Calculated properties

trigonal silver hydrogen phosphate (Ag2HPO4) [P3_112, No. 151], Pt-on-Ag substitution (5-fold site), on 1 of 6 sublattice sites by hybrid DFT (HSE06) => energy of substitution 1.62 eV
tetragonal Fe4Co3 intermetallic [I4/mmm, No. 139], neutral missing Co atom (site 1 of 2), supercell of 35 atoms by DFT (PBEsol) => electronic density of states near the Fermi level (within about 0.4 eV) 0.749 states/eV per atom, spin polarization around the Fermi energy -50.51 %, net spin magnetic moment per cell 77.13 Bohr magnetons, maximum atom-resolved spin moment 2.788 Bohr magnetons
orthorhombic tantalum niobium silicide (TaNb2Si6) [C222, No. 21] by PET-OMAD-S (machine-learned potential) => bulk modulus 167 GPa
tetragonal hafnium zirconium nitride (HfZr4N4) [I4/m, No. 87], Ta-on-Hf substitution, on 1 of 4 sublattice sites by GAM => electronic density of states near the Fermi level (within about 0.4 eV) 0.390 states/eV per atom
tetragonal calcium lanthanum cobalt germanide (CaLaCo4Ge4) [P4/mmm, No. 123], Y-on-La substitution, on 1 of 4 sublattice sites by hybrid DFT (HSE06) => energy of substitution -0.18 eV
rhombohedral titanium tungsten tantalum carbide (Ti2WTa2C5) [R-3m, No. 166], neutral missing Ta atom, 40-atom supercell, referenced to the pure elements by PET-OMat-S (machine-learned potential) => formation energy 4.51 eV
MgMnP [P4/nmm] by PET-OMat-S (machine-learned potential) => V/N 14.5 Å^3/atom
monoclinic Cr1 La1 O1 Se2(010) surface [C2/m, No. 12], slab thickness = 5.8 Å by DFT (r2SCAN) => maximum atom-resolved spin moment 3.599 Bohr magnetons, electronic density of states near the Fermi level (within about 0.2 eV) 0.127 states/eV per atom, spin polarization around the Fermi energy 100 %
CaLaGaSi [Amm2], Ge substituting for Si, 1 in 7 by hybrid DFT (HSE06) => electronic density of states near the Fermi level (within about 0.4 eV) 0.367 states/eV per atom
tetragonal gallium aluminum nitride (GaAl3N4) [P-4m2, No. 115], neutral missing Al atom (site 2 of 2), supercell of 32 atoms by PBEsol+SOC (remark: doubtful) => net spin magnetic moment per cell 0.499 Bohr magnetons, maximum atom-resolved spin moment 0.163 Bohr magnetons, largest single-atom μ_orb (magnitude) 0.000 Bohr magnetons
antiperovskite Sc3InN [Pm-3m, No. 221], Be-on-In substitution, on 1 of 8 sublattice sites by SG4 => electronic density of states near the Fermi level (within about 0.4 eV) 0.441 states/eV per atom
tetragonal Sc3PdGa2 intermetallic [P4/mmm, No. 123], (101) surface plane, slab thickness = 6.3 Å by hybrid DFT (HSE06) => electronic density of states near the Fermi level (within about 0.2 eV) 0.577 states/eV per atom